Simulation summary

formula; case; theory; remark; result
α-Ga2O3; V_O, q = +2; HSE06 (partly with r2SCAN force constants) + T-matrix; "not checked against measurements; the defect's scattering is probably a little low; a charged defect's resonance can depend on the cell's size; the change in the bonds probably reaches beyond the atoms calculated; a lower structure may have been missed; this charge state may not be the stable one"; lowest resonance frequency in phonon scattering from the phase shifts, including broad resonances 3.3 THz
(101)-oriented alpha-cristobalite SiO2 with 4.9 Q3 Si-OH surface sites per nm²; those unreacted O-H bonds that were held in place (3 per cell) around the step O-H* + SiMe3Cl → O-SiMe2Cl* + CH4, 1.6 nm² supercell; finite-field PBEsol; "not checked against measurements; the product may have lower forms; each bond is taken as a local mode"; summed IR stretch intensity (after the step, E ⊥ surface) 27 km/mol